{"formula": "SrCa2Hf2O7", "sg": "Cmc21", "xc": "HSE06", "net magnetization [μB per atom]": 0.00}
{"formula": "La3Ag3Sc4Ge6O24", "sg": "I4122", "xc": "r2SCAN", "net magnetization [μB per atom]": 0.00}
{"formula": "ScMo2C2H", "sg": "Immm", "xc": "PBEsol", "net magnetization [μB per atom]": 0.00}
{"formula": "Ba2YCoO5", "sg": "P21/c", "xc": "r2SCAN+U", "net magnetization [μB per atom]": 0.00}
{"formula": "Ta2Nb2V7Ge", "sg": "R-3m", "xc": "r2SCAN", "net magnetization [μB per atom]": 0.00}
{"formula": "Si7C9", "sg": "P3m1", "xc": "r2SCAN+rVV10", "net magnetization [μB per atom]": 0.00}
{"formula": "MgHg2", "sg": "P6222", "xc": "r2SCAN", "net magnetization [μB per atom]": 0.00}
{"formula": "K2NaTlZn6O8", "sg": "P21", "xc": "r2SCAN", "net magnetization [μB per atom]": 0.00}
{"formula": "W7N", "sg": "C2/m", "xc": "r2SCAN", "net magnetization [μB per atom]": 0.00}
{"formula": "Cd2PI", "sg": "P41212", "xc": "r2SCAN", "net magnetization [μB per atom]": 0.00}
{"formula": "USiO4", "sg": "I41/amd", "xc": "r2SCAN+U", "net magnetization [μB per atom]": 0.00}
{"formula": "Zr3OS5", "sg": "Cm", "xc": "r2SCAN+rVV10", "net magnetization [μB per atom]": 0.00}